First-principles data

| compound | space group | case | functional | remark | result |
|---|---|---|---|---|---|
| vanadium gallium nitride V3GaN | Cmcm | neutral v(N), 30-atom cell, from the pure elements | SOGGA | doubtful: it includes the strain energy of another functional's geometry | ΔE_f 3.9 eV |
| Mg2Hf2Pt3 intermetallic | R-3m | (10-11) face, 3.9 Å film | r²SCAN+D3(BJ)-ATM | - | density of states within about 0.2 eV of the Fermi energy 0.357 states/eV per atom |
| Ti2GaSi2 | C2/m | - | BEEF-vdW | - | density of states within about 0.4 eV of the Fermi energy 0.554 states/eV per atom |
| MgScNi | P4/mmm | neutral Ni vacancy, 24-atom cell | PBEsol | - | density of states within about 0.4 eV of the Fermi energy 0.701 states/eV per atom |
| Pt5Al intermetallic | P-62m | (10-10) face, 12.4 Å film | r2SCAN | - | workfunction 5.3 eV |
| (100)-oriented WTiSiGe3 surface | C2 | 6.3 Å film | PBEsol | - | workfunction 4.5 eV |
| YNiAl3 intermetallic | Pnma | - | r2SCAN | - | density of states within about 0.4 eV of the Fermi energy 0.419 states/eV per atom |
| Ca5Mg4Y intermetallic | P4/mmm | (101) face, 11.4 Å film | HSE12s | - | density of states within about 0.2 eV of the Fermi energy 0.933 states/eV per atom |
| Mn4Fe3RuNi4Ga4 | P-43m | - | PBEsol+DMFT | - | largest persistent d-electron local moment in the paramagnet 3.148 Bohr magnetons; largest equal-time local magnetic moment of any d shell 3.395 Bohr magnetons |
| Ba4Bi2O | P21/m | neutral Bi vacancy (11-fold site), 28-atom cell, from the pure elements | HSE06 | doubtful: it includes the strain energy of another functional's geometry | ΔE_f 3.4 eV |
| Ca2MgAu intermetallic | P4/mmm | - | HSE06 | - | Fermi velocity averaged over the Fermi surface 6.211 10⁵ m/s |
| vanadium manganese cobalt silicide V2Mn3CoSi2 | R3m | - | PBEsol | without LO-TO splitting | highest-frequency Γ mode without LO–TO splitting 383 cm⁻¹ |
| CaPb4TeSe4 | I4/m | - | HSE06 | - | formation enthalpy -0.9 eV/atom |
| iron cobalt nickel sulfide FeCoNi4S8 | I-4m2 | neutral Co(i), 28-atom cell | r2SCAN | - | maximum host-atom displacement Δr_max 0.281 angstrom |
| beryllium zinc sulfide BeZn4S5 | I-4m2 | Cu(Zn) (site 2 of 2), 1 in 20 | PBEsol | - | substitutional energy 1.8 eV |
| beryllium cadmium tin arsenide BeCdSn2As4 | I-4 | (100) face, 5.8 Å film | r²SCAN+rVV10 | - | ionization potential 4.9 eV |